hybrid DFT (HSE06) predicts that LaGaTeSe in Pmc2$_1$ has a volume per atom of 27 Å^3/atom.

HISS predicts that MnPt$_8$ in I4/mmm (+4.5% shear, axes [100] and [001]) has a D(E) averaged from about 0.2 eV below to about 0.2 eV above E$_F$ of 0.415 states/eV per atom, a spin polarization near the Fermi level of -14.89 % and a largest atomic spin magnetic moment of 4.381 μ_B.

DFT (r2SCAN) gives NbWIrO$_9$ in P3m1 a volume per atom of 14 Å^3/atom.

PET-OMAD-S (machine-learned potential) predicts that hexagonal diamond Si in P63/mmc (+2% biaxial strain in the (11-20) plane, other dimensions held) has a lowest ω$_{opt}$(Γ) (< 0 if imaginary) of 100.4 1/cm.

PET-OMAD-S (machine-learned potential) predicts that Hf2Pd in I4/mmm has a Voigt–Reuss–Hill shear modulus of 46.34 GPa, an E$_{VRH}$ of 124.7 GPa, a C$_{11}$ of 194.2 GPa, a C$_{12}$ of 83.52 GPa, a C$_{13}$ of 124.2 GPa and a C$_{33}$ of 154.4 GPa.

sX-LDA gives magnesium dicarbide in P4$_2$/mnm ((110) in-plane biaxial strain of +1.6%, no out-of-plane cell relaxation) a calculated bandgap of 3.5 eV.

PET-MAD-S 1.6 (machine-learned potential) gives MgRu$_2$ZnGa$_2$ in P-3m1 a Voigt–Reuss–Hill shear modulus of 53.47 GPa, an E$_{VRH}$ of 142.2 GPa, a C$_{11}$ of 253.4 GPa, a C$_{12}$ of 102.2 GPa, a C$_{13}$ of 81.29 GPa and a C$_{33}$ of 221.7 GPa.

rVV10 gives ScInS$_3$ in P2$_1$/m (uniaxially strained by -0.75% along [010]) an energy difference ΔE with respect to the unstrained lattice of 0.342 meV/atom and a σ$_{uniaxial}$ (tensile > 0) of -0.584 GPa.